Computed values

BEEF-vdW on rev-vdW-DF2 geometries gives an ordered monolayer of the phosphonic acid C12H27O3P (R-PO(OH)2 → RPO3H* + H*, R = dodecyl, H* on a surface anion) on bare hex-La2O3(0001) (molecular coverage 3.74 nm⁻², 2 per periodic cell) (remark: this kind of calculation missed its lab check; such changes were mostly too negative; protons moved, so the layer isn't quite the equation's product; includes a rearrangement of the surface) a change in work function after coating, taken as the vacuum-level step with band bending neglected of -0.10 eV.

BEEF-vdW on rev-vdW-DF2 geometries predicts that an ordered monolayer of the carboxylic acid C11H5F17O2 (R-COOH → RCOO* + ½ H2, R = 1H,1H,2H,2H-perfluorodecyl) on adsorbate-free Au(111) surface (molecular coverage 2.75 nm⁻², 1 per periodic cell) (remark: this kind of calculation missed its lab check; such changes were mostly too negative; without the herringbone reconstruction) has a work function difference (coated minus uncoated) of 0.42 eV.